formula	system	theory	A_iso(¹³C) [MHz]	¹³C anisotropic hyperfine parameter b (A∥ = a + 2b) [MHz]	spin density integrated over the atom's Voronoi cell [electrons]	local s-channel spin population (PAW-sphere projection) [electrons]	spin-up minus spin-down p occupation in the atom's PAW sphere [electrons]
4H-carborundum	(V_C + Al_Si) complex, 4H polytype, charge 0, spin 1/2, on the hexagonal site of C and the quasi-cubic site of Si, about Cs symmetry, nucleus: C with 4 Si at 1.87 to 1.89 Å, 4.88 Å from the atom with the most spin, mean of 2 alike	HSE06	19.6	2.63	0.029	0.003	0.013